{"compound": "ScIn2N3", "space_group": "P3m1", "method": "PET-MAD-S 1.6 (machine-learned potential)", "volume per atom [Å^3/atom]": 15}
{"compound": "ordered Cs₂Te₀.₅Se₂.₅", "space_group": "Cm", "method": "PBEsol", "volume per atom [Å^3/atom]": 37}
{"compound": "BaAu₂AlSn", "space_group": "P4/nmm", "method": "MACE-MPA-0 (machine-learned potential)", "volume per atom [Å^3/atom]": 25}
{"compound": "NiAg₇", "space_group": "Fmmm", "method": "PET-OMat-S (machine-learned potential)", "volume per atom [Å^3/atom]": 17}
{"compound": "Ni₆CuAgAl₄", "space_group": "I4/mmm", "method": "r²SCAN", "volume per atom [Å^3/atom]": 12}
{"compound": "CdBe₂S₃", "space_group": "Cc", "method": "HSE06", "volume per atom [Å^3/atom]": 17}
{"compound": "Sr₂CaMgCl₈", "space_group": "Immm", "method": "SevenNet-0 (machine-learned potential)", "volume per atom [Å^3/atom]": 30}
{"compound": "ZrSe₂", "space_group": "Pca2₁", "method": "WC", "volume per atom [Å^3/atom]": 23}
{"compound": "Au₂HgGeS₄", "space_group": "Pmn2₁", "method": "PET-OMAD-S (machine-learned potential)", "volume per atom [Å^3/atom]": 22}
{"compound": "Ni₄Al", "space_group": "Imma", "method": "EAM (force field)", "volume per atom [Å^3/atom]": 12}
{"compound": "ordered Cs₀.₂₅Rb₀.₇₅Au", "space_group": "R-3m", "method": "PBEsol", "volume per atom [Å^3/atom]": 33}
{"compound": "V₃Rh₅", "space_group": "Amm2", "method": "r2SCAN+rVV10", "volume per atom [Å^3/atom]": 13}
{"compound": "Pt₃SeS₅", "space_group": "Cm", "method": "PET-OMat-S+D3(BJ) (machine-learned potential)", "remark": "doubtful: it relaxed to a cell whose proportions differ from the given one's by over 8%", "volume per atom [Å^3/atom]": 18}
{"compound": "Hf₈Co₄SnSb₃", "space_group": "Cm", "method": "r²SCAN", "volume per atom [Å^3/atom]": 19}
{"compound": "In₄SbTe₃", "space_group": "I4/mmm", "method": "PET-MAD-S 1.6 (machine-learned potential)", "volume per atom [Å^3/atom]": 30}
{"compound": "RhSnTe", "space_group": "P2₁/c", "method": "r2SCAN+rVV10", "volume per atom [Å^3/atom]": 22}
{"compound": "Nb2Au", "space_group": "P4/nmm", "method": "HSE06", "volume per atom [Å^3/atom]": 18}
{"compound": "Al₄BN₂As₃", "space_group": "Cm", "method": "PBEsol", "volume per atom [Å^3/atom]": 16}
{"compound": "MgZr4Rh5", "space_group": "P4/mmm", "method": "r²SCAN", "volume per atom [Å^3/atom]": 17}
{"compound": "InSnSb", "space_group": "F-43m", "method": "rMS-RPBEl", "volume per atom [Å^3/atom]": 32}
{"compound": "Li₃PS₄", "space_group": "I-42m", "method": "PBEsol", "volume per atom [Å^3/atom]": 19}
{"compound": "LuScCF₂", "space_group": "C2/m", "method": "PET-MAD-S 1.6+D3(BJ) (machine-learned potential)", "volume per atom [Å^3/atom]": 13}
{"compound": "GdCuIn", "space_group": "P-62m", "method": "PBEsol", "volume per atom [Å^3/atom]": 21}
{"compound": "CdPbHg₆Se₈", "space_group": "Pm", "method": "r²SCAN", "volume per atom [Å^3/atom]": 31}
{"compound": "ordered ZnS₀.₅Se₀.₅", "space_group": "Pmn2₁", "method": "HSE06", "volume per atom [Å^3/atom]": 21}
{"compound": "Ruddlesden–Popper Sr₃V₂O₇", "method": "r²SCAN", "volume per atom [Å^3/atom]": 12}
{"compound": "BaMnFeAs₂", "space_group": "I-4m2", "method": "PBEsol", "remark": "doubtful", "volume per atom [Å^3/atom]": 20}
{"compound": "Mn₂Cu₂N", "space_group": "P4/mmm", "method": "PET-OMat-S (machine-learned potential)", "volume per atom [Å^3/atom]": 12}
{"compound": "YTi₃O₆", "space_group": "R3", "method": "PBEsol", "volume per atom [Å^3/atom]": 11}
{"compound": "HfZr3Co4Zn4", "space_group": "Cm", "method": "PET-OMat-S (machine-learned potential)", "volume per atom [Å^3/atom]": 15}
{"compound": "Na₄In₃RhSe₈", "space_group": "R-3m", "method": "PET-OMat-S (machine-learned potential)", "volume per atom [Å^3/atom]": 24}
{"compound": "ordered Sn₀.₂₅Ge₀.₇₅Se₀.₇₅Te₀.₁₂₅S₀.₁₂₅", "space_group": "Imm2", "method": "PET-OMat-S (machine-learned potential)", "volume per atom [Å^3/atom]": 25}